DFT results

1. gas-phase ion-pair formation e⁻ + Pd(NH2)(hfac) → Pd(hfac)⁺ + NH2⁻ + e⁻, hfac: hexafluoroacetylacetonato: B2GP-PLYP-D3(BJ)//ωB97X-D3(BJ) (remark: not checked against measurements) Eth (thermochemical, 0 K) 10.27 eV
2. Ca and Hf co-doped wurtzite AlN (16.7% and 16.7% of cation sites, respectively), Al₃₂Ca₈Hf₈N₄₈ SQS (one configuration), (0001) film strained biaxially by +2%, homogeneous +P to -P or reverse switching through the layered hexagonal structure: DFT (r2SCAN) (remark: the same calculation in r2SCAN+rVV10 missed its lab check; real films switch at far lower fields) intrinsic Ec from the steepest slope of the path (forward) 21.2 MV/cm, intrinsic coercive field from the maximum slope of the switching path, backward 21.4 MV/cm